Formula	System	Functional	Electronic DOS in a window of about ±0.2 eV centered on the Fermi energy [states/eV per atom]	E_strained − E_unstrained [meV per atom]	Mean biaxial stress (tension positive) [GPa]
InTi2C MAX phase	+3.6% biaxial strain in the (10-10) plane	DFT (r2SCAN)	0.314	34.77	9.595